Simulation summary

* CBr$_3$F$_3$Ge (C2/m), P = 3 GPa: HSE06+D3 calculated smallest direct gap 4.658 eV, directional harmonic mean hole mass ⟨1/m$_h$*⟩⁻¹ 1.559 m_0
* HfNb2WC3 (R3m), at 6 GPa: r2SCAN meta-GGA length of lattice vector a 3.125 angstrom, cell parameter along the c axis 30.30 angstrom, calculated density 11.36 g/cm^3, average nearest-neighbour interatomic distance 2.177 angstrom, shortest center-to-vertex distance in the C coordination polyhedron 2.100 angstrom, largest C–ligand distance in the first coordination shell 2.281 angstrom
* intermetallic TaIn$_2$ (P6$_2$22): r2SCAN meta-GGA volume 20.8 Å³ per atom
* Pb$_5$MgSe$_3$Te$_3$ (P3m1): HSE06 hybrid DFT calculated band gap 0.83 eV
* Sr2RhMnN (P4/mmm): DFT (PBEsol) bulk modulus B$_0$ 65 GPa
* Hf$_2$NbS$_5$Te (Cm): MACE-MPA-0 (machine-learned potential) (remark: doubtful: it includes the strain energy of another functional's geometry) ΔE$_f$ -1.27 eV per atom
* manganese carbide Mn$_2$C (Pnnm), under uniaxial strain of +0.8% in the [010] direction: SCAN average DOS within approximately ±0.2 eV of the Fermi level 0.455 states/eV per atom, spin polarization near the Fermi level -16.72 %, highest spin moment of any atom 2.750 Bohr magnetons
* ZrNi2Si2 (I4/mmm), +2% biaxial strain in the (100) plane: r2SCAN meta-GGA average DOS within approximately ±0.2 eV of the Fermi level 0.585 states/eV per atom, total energy per atom referenced to zero strain 10.37 meV/atom, average in-plane stress (tensile positive) 5.901 GPa
* neptunyl(VI) fluoride (R$\bar{3}$m), under uniaxial strain of +2% in the [11$\bar{2}$0] direction: MACE-MPA-0+D3(BJ) (machine-learned potential) total energy per atom referenced to zero strain 1.171 meV/atom, tension-positive uniaxial stress 1.428 GPa
* SrCaMg$_4$Al$_4$N$_8$ (P1): SevenNet-0 (machine-learned potential) ΔE$_f$ -1.09 eV per atom
* KNaZn3O4 (Cm): DFT (PBEsol) volume 13.4 Å³ per atom
* silver indium hydride Ag$_2$InH$_5$ (Cmcm): DFT (PBEsol) volume 11.5 Å³ per atom
* vanadium niobium chromium nitride VNb$_2$Cr$_2$N$_5$ (Imm2): HSE12 total magnetic moment per atom 0.56 μB/atom
* intermetallic RuIr$_7$ (Fm$\bar{3}$m): HSE06 hybrid DFT (remark: doubtful: it includes the strain energy of another functional's geometry) ΔE$_f$ -0.03 eV per atom
* intermetallic VCo$_2$Sn (Fm$\bar{3}$m): r2SCAN meta-GGA polycrystalline transverse sound velocity 2.721 km s⁻¹, Θ$_D$ (elastic) 383.8 K
* cubic sodium niobium oxide: evGW0@r²SCAN calculated band gap 3.07 eV [experimental value: optical gap = 3.29 eV (cubic, powder, polymerised gel synthesis, UV-visible absorption)]